Q: What does PBEsol against the same mixture relaxed again give for ζ-Fe2N-type W2C (compare: mixture)?
A: The PBEsol energy relative to the mixture of competing phases is 66 meV per atom.

Q: What does DFT (r2SCAN) give for HfSi2 in P6_422, no. 181?
A: The density is 8.11 g/cm³, the decomposition energy (negative if stable) is 112 meV per atom, the E_coh per atom is 5.69 eV per atom and the N(EF) is 0.33 per eV per atom.
In experiments on HfSi2 (C49, Cmcm), the density is 8030 kg/m³.

Q: What does DFT (r2SCAN) give for ZnBa3O4 in Pnma, no. 62?
A: The formation enthalpy is -2.45 eV per atom.

Task: estimate the DFT (r2SCAN) result for K2ZnSiTe4 in I-42m.
Answer: cell volume per atom 32.2 Å^3/atom

Task: estimate the DFT (r2SCAN) result for Fe6GeB2 in C2/m, no. 12.
Answer: net magnetic moment μ 1.59 μB/atom

Task: estimate the DFT (r2SCAN) result for RbAuTl4 in Pmma.
Answer: formation enthalpy -0.14 eV per atom

Task: estimate the DFT (r2SCAN) result for the V5B6(101) surface in Cmmm, no. 65.
Answer: surface energy 3.36 J/m^2

Q: What does DFT (r2SCAN) give for the Sc5Se2(510) surface in C2/c, no. 15?
A: The surface energy is 1.02 J/m^2.